Calculated properties

Calculations on the Hf2Se (0001) surface [P6_3/mmc] (12.2 Å film) with MGGAC yield a work function of 4.22 eV. With rev-vdW-DF2, we obtain for ordered MoSe0.5Te1.5 [C2/m] (remark: doubtful) a mean electron mass of 0.54 electron masses. With DFT-r2SCAN, we obtain for a neutral Cu interstitial in CuAlSnSe4 [Imma] (28-atom cell) a theoretical gap between filled and empty levels of 0.000 eV. Calculations on a nanosheet of Hf2S4Te2V with DFT-r2SCAN yield a density of states within about 0.4 eV of the Fermi level of 0.286 states/eV per atom, a spin polarisation near the Fermi level of 62.68 % and a largest spin moment on one atom of 1.621 μB. Calculations on neutral antisite Ta on the Rh sublattice (Ta_{Rh}) in Rh2TaV5 [P-4m2] (32-atom cell, from the pure elements) with DFT-r2SCAN yield a defect formation energy of 1.76 eV. Calculations on a neutral Mo vacancy (V_{Mo}) in AlMoPd6 [P4/mmm] (32-atom cell, from the pure elements) with DFT-PBEsol yield a defect formation energy of 0.34 eV. Calculations on Si substituting for Bi (Si_{Bi}) in BiIMnSe2 [C2/m] (25% Si) with DFT-HSE06 (remark: not the ground state) yield a theoretical widest gap near the Fermi level of 1.510 eV, a theoretical gap between filled and empty levels of 1.510 eV, a net spin moment of the cell of 19 μB and a largest spin moment on one atom of 4.525 μB. With DFT-r2SCAN, we obtain for La4Ga3Sn [Pmm2] a density of states within about 0.4 eV of the Fermi level of 0.858 states/eV per atom. With DFT-r2SCAN, we obtain for ordered K0.5Rb1.5CdCl2Br2 [Amm2] an energy of formation of -1.80 eV per atom. With EV93, we obtain for Br5CsMgRb2 [Immm] a mean electronic relative permittivity of 2.619 and a long-wavelength refractive index (mean over directions) of 1.618. With DFT-r2SCAN, we obtain for TaTiRu6 [Pmm2] a volume of 14.3 Å³ per atom. With DFT (LDA), we obtain for the (110) surface of IrNiO4 [I41md] (4.4 Å film) a work function of 6.53 eV. Calculations on K substituting for Rb in RbMgCrF6 [P312] (25% K) with DFT-r2SCAN yield a theoretical widest gap near the Fermi level of 3.667 eV and a theoretical gap between filled and empty levels of 3.667 eV. Calculations on C substituting for N (C_{N}) (site 1 of 2) in CaN2Si [Pna2_1] (1 in 16) with DFT-HSE06 (remark: doubtful: it includes the strain energy of another functional's geometry) yield a substitution energy of 4.12 eV. Calculations on a neutral B vacancy (V_{B}) in B4MoTi [P6/mmm] (24-atom cell, from the pure elements) with DFT-HSE06 (remark: doubtful: it includes the strain energy of another functional's geometry) yield a defect formation energy of 0.66 eV. With r²SCAN+D3(BJ)-ATM, we obtain for the ordered Mg0.5Cd0.5Se0.5Te0.5 (010) surface [Cc] (8.8 Å film) a surface energy of 0.44 J/m². Calculations on In substituting for Cd (In_{Cd}) (site 5 of 5) in Cd5Se5TeZn [Pmm2] (1 in 10) with DFT-HSE06 yield a theoretical widest gap near the Fermi level of 0.795 eV and a theoretical gap between filled and empty levels of 0.000 eV. Calculations on Cu4TlIn3Te8 [C2] with SevenNet-l3i5 (machine-learned potential) yield an energy of formation of -0.25 eV per atom. Calculations on the FPRuSr (100) surface [P4/nmm] (6.0 Å film) with DFT-HSE06 yield a work function of 3.51 eV. Calculations on ordered Cs0.5Rb1.5CuAs [Pm] with DFT-r2SCAN yield a lattice constant a of 6.320 Å, a lattice constant b of 6.216 Å and a lattice constant c of 6.928 Å. Calculations on a neutral Ti vacancy (V_{Ti}) in In2O5Ti [Cmcm] (32-atom cell, from the pure elements) with DFT-r2SCAN yield a defect formation energy of 13.03 eV. Calculations on GePdPt [P4/nmm] with MACE-MPA-0 (machine-learned potential) yield an elastic constant C44 of 5.46 GPa and a Poisson's ratio (Hill average) of 0.439. With DFT-HSE06, we obtain for Pb substituting for In (Pb_{In}) in cubic double perovskite Cl6Cs2InK (1 in 4) a theoretical widest gap near the Fermi level of 2.538 eV, a theoretical gap between filled and empty levels of 0.714 eV, a net spin moment of the cell of 1 μB and a largest spin moment on one atom of 0.278 μB. With rVV10, we obtain for the CrNb5 (010) surface [Cmmm] (20.0 Å film) (remark: doubtful: it includes the strain energy of another functional's geometry) a surface energy of 2.24 J/m². Calculations on the GaIn5P6 (100) surface [C2] (18.5 Å film) with HISS yield an electron affinity of 3.72 eV. With DFT-HSE06, we obtain for a neutral Ag vacancy in Sr3Ag2Ga7 [C2/m] (36-atom cell, from the pure elements) (remark: doubtful: it includes the strain energy of another functional's geometry) a defect formation energy of 0.59 eV. With DFT-r2SCAN, we obtain for the AuBaMg2Si (100) surface [I4mm] (9.1 Å film) a theoretical band gap of 0.00 eV. With vdW-DF-C09, we obtain for a (11-20) surface slab of LiSe2Zr (about 11 Å thick, with Te for the outermost Se) a work function of 4.47 eV. With DFT-PBEsol, we obtain for Pb substituting for Ag (Pb_{Ag}) in a sheet of Ag2Cl6Hf (1 in 8) a work function of 3.96 eV. With DFT-PBEsol, we obtain for SrCo6S8 [R-3] (remark: doubtful: the average over energy may be far from the value at the Fermi level itself, and can even change the other way) a density of states within about 0.4 eV of the Fermi level of 0.599 states/eV per atom. With HSEsol, we obtain for a neutral As vacancy in a sheet of SrGe2As2 (35-atom cell) (remark: doubtful) an electron affinity of 4.23 eV. With DFT (LDA), we obtain for Ga2Ni2Sr [I4/mmm] (remark: doubtful: it includes the strain energy of another functional's geometry) an energy of formation of -0.40 eV per atom.